When the reaction N2H4* → 2 NH2* on Mo(321) precovered with 10.8 F per nm² (1.11 nm² cell) is calculated with RPBE//rev-vdW-DF2 (remark: any barrier to entering the layer is left out), the energy of the transition state relative to the gas-phase reactant is 0.40 eV.
When thermal ALD of Rh on Rh(111) from [RhCl(CO)2]2, then N2O (doses: 10 Pa for 2 s then 100 Pa for 10 s, with 5 s purges) is calculated with a mean-field microkinetic model on RPBE//rev-vdW-DF2 (worse than guessing on published processes) (remark: this model missed its lab check; the model has no sink for the precursor's carbon, so any that stays limits growth; unlimited, CVD-like growth from an endless supply of gas), the net Rh growth per cycle (200 °C) is 6.5 atoms/nm² and the net Rh growth per cycle (300 °C) is 540 atoms/nm².
When the reaction Co(acac)3* → Co(acac)2* + acac* on Co/Si-terminated CoSi2(110) (acac: acetylacetonate) is calculated with harmonic transition-state theory on RPBE//rev-vdW-DF2 (remark: DFT didn't follow the whole path; the reactant is unbound in this method, so this means little), the log10 of the forward rate constant in s⁻¹ (200 °C) is 9.8, the log10 of the forward rate constant in s⁻¹ (300 °C) is 10.6 and the log10 of the forward rate constant in s⁻¹ (400 °C) is 11.2.
We ran transition-state theory on HSE06-D3(BJ)//r2SCAN+rVV10 on the etch step CH3F(g) → CH3 (on 1 Sb) + F (on 1 Ga) (CH3F breaking its C-F bond) on pristine GaSb(110) (lateral cell size: 1.58 nm²) (remark: not checked against measurements) and found that its log10 of the rate of crossing the barrier in s⁻¹ (from the gas at 1 Torr, per free site, 25 °C) is -4.8, its log10 of the rate of crossing the barrier in s⁻¹ (from the gas at 1 Torr, per free site, 250 °C) is -2.0, its log10 of the rate of crossing the barrier in s⁻¹ (from the gas at 1 Torr, per free site, 600 °C) is -0.2, its log10 of the rate constant of crossing the barrier in s⁻¹ (from the adsorbed state, 25 °C) is -0.6, its log10 of the rate constant of crossing the barrier in s⁻¹ (from the adsorbed state, 250 °C) is 4.4 and its log10 of the rate constant of crossing the barrier in s⁻¹ (from the adsorbed state, 600 °C) is 7.1.
When an O atom (bonded to 1 In, 1 Ga and 1 Zn; 3.72 Å from the defect) at an O vacancy holding one H (charge -1; as H on metal; the missing O was bonded to 2 In and 1 Ga; nearest metals Ga at 2.0 Å, In at 2.4 Å, In at 2.4 Å, Zn at 3.1 Å and Ga at 3.1 Å) in a-In–Ga–Zn–O with cation ratio In:Ga:Zn = 2:1:3 is calculated with LAK on r2SCAN geometries (remark: such values missed their lab check; a learned potential made the glass; it may ionize in a larger cell; metals trap two of the electrons, and in HSE06 such forms are almost never as stable as charge +1; includes a lasting rearrangement of the glass), the quadrupole coupling C_Q of ¹⁷O is 4.23 MHz.
When CO2 adsorbed on GaN(0001), with NH2 on three in four of the top Ga atoms and NH3 on the rest (coverage 0.95 per nm², reacted: CH2NO2 (with NH2 from the surface, on Ga)) is calculated with ωB97M-V//r2SCAN+rVV10 (remark: not checked against measurements; the slab has an unscreened polarization field; other products may be lower), the reactive adsorption energy from the gas (negative if exothermic) is -0.74 eV.
We ran HSE on Ru on Sn's site in Zn2SnO4 (P4122) and found that its zero phonon line (hole capture at charge 0) is 1.72 eV, its relaxation energy (hole capture at charge 0) is 0.70 eV, its mean phonon energy (hole capture at charge 0) is 68 meV, its lower bound on the Huang Rhys factor (hole capture at charge 0) is 10.3, its classical barrier to nonradiative capture (hole capture at charge 0) is 0.37 eV and its emission peak if radiative (hole capture at charge 0) is 1.02 eV.
We ran DD-RSH-CAM on a Pd interstitial in zircon (ZrSiO4) and found that its distance from the Pd atom to its nearest neighbour, O (charge +4) is 1.93 Å, its distance from the Pd atom to its nearest neighbour, O (charge +3) is 1.93 Å, its distance from the Pd atom to its nearest neighbour, O (charge +2) is 2.07 Å, its distance from the Pd atom to its nearest neighbour, O (charge +1) is 2.03 Å, its distance from the Pd atom to its nearest neighbour, O (charge 0) is 2.10 Å and its distance from the Pd atom to its nearest neighbour, Si (charge -2) is 2.22 Å.
We ran r2SCAN on HSE06 geometries on a Pt dopant on a Ga site in β-gallium oxide (C2/m, monoclinic) (charge 0, spin 1/2, on the Ga site with 6 O at a mean 2.00 Å, about C1 symmetry, nucleus: Ga with 6 O at 1.93 to 2.13 Å, 3.13 Å from the atom with the most spin) and found that its quadrupole coupling eQVzz/h of ⁶⁹Ga is 15.8 MHz and its net spin on the atom (in its Voronoi cell) is -0.001 electrons.
When vacancy-assisted Y migration in cubic ruthenium monosilicide (Pm-3m, cubic) (occupying the Ru lattice site, associated with a missing Ru atom) is calculated with r²SCAN, the Bader charge of Y (in the lowest state) is 1.38 e, the magnetic moment of Y (in the lowest state) is 0 μB, the relaxation volume (in the lowest state) is 9.9 Å³, the shortest Y-Si distance (in the lowest state) is 2.65 Å and the shortest Y-Ru distance (in the lowest state) is 2.79 Å.
We ran DD-PBE0 on r2SCAN geometries on an additional Co atom in phosphosilicate glass (PSG) containing one P atom for every eight Si atoms (charge state +2, E_F at midgap, averaged over the lowest-energy site of each cell) (remark: not checked against measurements; the glass is a bond-switching model) and found that its solution energy (against a free Co atom) is -2.63 eV.
When a pair made of a Ge monovacancy and a H interstitial in zinc blende SiGe (F-43m, cubic) (atomically ordered alloy, net magnetization 0 μB/cell (q = -1), 1 μB/cell (q = -2)) is calculated with HSE (remark: the same atoms are lower as another defect; the spin is unsure), the mass-weighted displacement ΔQ between the charge states (-1/-2) is 3.18 amu^½ Å and the largest displacement of an atom between the charge states (-1/-2) is 0.30 Å.